{"formula": "La2TaPt3Si4", "sg": "P-4m2", "xc": "DFT (r2SCAN)", "mean La Bader volume [Å³]": 20.3, "mean Ta Bader volume [Å³]": 16.7, "mean Pt Bader volume [Å³]": 24.2, "mean Si Bader volume [Å³]": 14.4}
{"formula": "Zr6Ti12O", "sg": "R-3m", "xc": "DFT (r2SCAN)", "unscreened free-electron (Drude) plasma energy [eV]": 2.52, "minimum unscreened plasma energy over polarizations [eV]": 2.37, "lowest bulk plasmon energy [eV]": 9.29, "plasmonic FOM (−Re ε/Im ε) at 633 nm": 0.03, "α_s (opaque sample) [%]": 39, "fraction of daylight transmitted by a 10-nm-thick film [%]": 17}
{"formula": "Ba3AlSe4Cl", "sg": "Pnma", "xc": "r2SCAN+rVV10", "occupied Cl 3p band center relative to the valence band maximum [eV]": -3.14}
{"formula": "YScCu2As4", "sg": "P4mm", "xc": "DFT (r2SCAN)", "mean Bader charge on yttrium atoms [e]": 1.74, "mean Bader charge on scandium atoms [e]": 1.64, "mean Bader charge on copper atoms [e]": 0.11, "mean Bader charge on arsenic atoms [e]": -0.90}